DFT results

| formula | space group | method | remark | result |
|---|---|---|---|---|
| BaH2 | Fm-3m, No. 225 | HSE | or more | HSE06 minimum direct VB1–VB2 splitting near the VBM 3.00 eV |
| CaMgP8 | P-1 | r²SCAN+rVV10 | - | shear modulus 31 GPa; Young's modulus E 79 GPa |
| GaBiSe3 | Ama2, No. 40 | vdW-DF3-opt2 | - | crystal density 5.91 g/cc; decomposition energy ΔEd (compound minus competing phases) 42 meV/atom |
| Cu2CaO4 | Fmmm, No. 69 | r²SCAN | - | crystal density 4.37 g/cc; decomposition energy ΔEd (compound minus competing phases) 84 meV/atom; energy of cohesion 4.45 eV per atom |